Computed values

According to DFT-PBEsol, rhombohedral InScO₃ [R3m] (on the lattice of InAlO3) has a softest optical mode frequency at q = 0 (negative if unstable) of 91.62 cm^-1, a mean clamped-ion dielectric constant of 4.477, a directionally averaged long-wavelength refractive index of 2.116 and a signed birefringence (nε − nω) of -0.038.
According to PET-MAD-S 1.6 (machine-learned potential), CsCl-type ruthenium monosilicide (-3% uniaxial strain along [110], other dimensions held) has a softest optical mode frequency at q = 0 (negative if unstable) of 237.1 cm^-1.
According to DFT-PBEsol, AlNb3 [Fm-3m] has a softest optical mode frequency at q = 0 (negative if unstable) of 102.6 cm^-1.
According to PBE+D3(BJ), 2H-SnS2 [P-3m1] (+2.4% biaxial strain in the (0001) plane) has a softest optical mode frequency at q = 0 (negative if unstable) of 191.1 cm^-1.
According to DFT (LDA), monoclinic ordered CuIn₀.₅Ga₀.₅O₂ [P2/m] has a softest optical mode frequency at q = 0 (negative if unstable) of 40.46 cm^-1.
According to PET-OMAD-S+D3(BJ) (machine-learned potential), rhombohedral bismuth(III) telluride (Bi₂Te₃) [R-3m] (+1.6% biaxial strain in the (0001) plane) has a softest optical mode frequency at q = 0 (negative if unstable) of 46.81 cm^-1.
According to DFT-PBE, trigonal TiSiC₂ [P3m1] (-2% uniaxial strain along [0001]) has a softest optical mode frequency at q = 0 (negative if unstable) of 104.0 cm^-1, a mean clamped-ion dielectric constant of 12.51 and a directionally averaged long-wavelength refractive index of 3.537.
At the PET-OMat-S (machine-learned potential) level, Ga2Al4SbAs5 [P3m1] shows a softest optical mode frequency at q = 0 (negative if unstable) of 36.43 cm^-1.
According to SevenNet-l3i5 (machine-learned potential), monoclinic Ga₂GeSiO₇ [Cm] has a softest optical mode frequency at q = 0 (negative if unstable) of -35.55 cm^-1.
According to MACE-MPA-0 (machine-learned potential), hexagonal TaMnFe₄ [P-6m2] has a softest optical mode frequency at q = 0 (negative if unstable) of 86.89 cm^-1.
At the DFT (r2SCAN) level, orthorhombic TaW [Cmmm] (-4.5% uniaxial strain along [010]) shows a softest optical mode frequency at q = 0 (negative if unstable) of 131.1 cm^-1.
According to WC, WC-type vanadium monocarbide (+1% biaxial strain in the (0001) plane) has a softest optical mode frequency at q = 0 (negative if unstable) of 506.5 cm^-1.
At the PET-MAD-S 1.6 (machine-learned potential) level, cubic ordered Si₀.₆₂₅Ge₀.₃₇₅ [P-43m] shows a softest optical mode frequency at q = 0 (negative if unstable) of 111.2 cm^-1.
According to DFT-PBE, trigonal W₂Ru [P-3m1] has a softest optical mode frequency at q = 0 (negative if unstable) of 89.12 cm^-1.
According to DFT (LDA), 4H-germanium [P6₃/mmc] has a softest optical mode frequency at q = 0 (negative if unstable) of 49.95 cm^-1.
According to DFT-PBEsol, tetragonal K₂MgH₄ [I4/mmm] (+3.6% biaxial strain in the (001) plane, other dimensions held) has a softest optical mode frequency at q = 0 (negative if unstable) of 100.4 cm^-1, a mean clamped-ion dielectric constant of 3.257, a directionally averaged long-wavelength refractive index of 1.805 and a signed birefringence (nε − nω) of -0.051.